Ca(NH2)2 (I41/amd): calculated and measured properties

### Formation energy
| source | value | notes |
|---|---|---|
| r2SCAN | -0.678 eV/atom | calculated |
| r2SCAN+rVV10 | -0.708 eV/atom | calculated |
| measured | -91.6 kcal/mol, or -0.567 eV/atom | formation enthalpy, 298 K |
| measured | -384 kJ/mol, or -0.569 eV/atom | formation enthalpy |

### Density
| source | value | notes |
|---|---|---|
| r2SCAN+rVV10 | 1.78 g/cm³ | calculated |
| r2SCAN | 1.75 g/cm³ | calculated |
| measured | 1.73 g/cm³ | - |
| measured | 1.74 g/cm³ | anatase type, pycnometry |